cubic gallium monoarsenide in F-43m, antimony on the arsenic sublattice at the As-core Lomer dislocation, Burgers vector 1/2⟨110⟩, line along ⟨110⟩, glide plane (001), core structure: 5/7 ring, one defect per 16.0 Å of line by r2SCAN meta-GGA (remark: this method missed its lab check in Si; the crystal between the cell's cores is strongly sheared) → segregation energy to the dislocation with EF at VBM + 0.24 eV, sign chosen so that positive means attraction 0.41 eV, segregation energy to the dislocation with EF at VBM + 0.37 eV, sign chosen so that positive means attraction 0.41 eV
hydroxylated rutile SnO2(110), with 4.7 terminal OH and 4.7 bridging OH per nm², reaction O-ZnEt* + H2O → O-Zn(OH)* + C2H6 (co-reactant's ligand exchange; following O-H* + ZnEt2 → O-ZnEt* + C2H6; the grafted Zn is bonded to one O and one OH of the surface), 1.29 nm² cell by HSE06-D3(BJ)//r2SCAN+rVV10 (remark: not checked against measurements; sensitive to the slab's thickness) → ΔE_ads before reaction (negative if bound) -0.85 eV, reaction energy at the most stable site found, from separated reactants to separated products -0.44 eV
Pca21-phase Hf0.5Zr0.5O2 doped with 3.12% Ga and 3.12% Sc (cation-site basis) and containing 1.56% compensating O vacancies (O-site basis), no applied stress, random alloy modelled by one Hf15Zr15GaScO63 SQS, single-domain, axis convention: 1 the longest axis, 3 parallel to P on the fluorite-referenced branch by r2SCAN meta-GGA (remark: not checked against measurements) → 33 component of the piezoelectric stress tensor e -1.16 C/m², 31 component of the piezoelectric stress tensor e -1.69 C/m², 32 component of the piezoelectric stress tensor e -1.48 C/m², 15 component of the piezoelectric stress tensor e -0.26 C/m², 24 component of the piezoelectric stress tensor e 0.72 C/m²
zinc-blende ZnS(110) slab bearing two intact H2S, one SH and one H for every three surface Zn atoms, band of the S-H stretch of SH bonded to Zn (one mode per cell) at the reacting site before the step S-H* + HfCl4 → S-HfCl3* + HCl, cell area 1.2 nm² by r2SCAN+rVV10 (remark: not checked against measurements) → per-cell infrared absorption intensity for light polarized normal to the surface 0.1 km/mol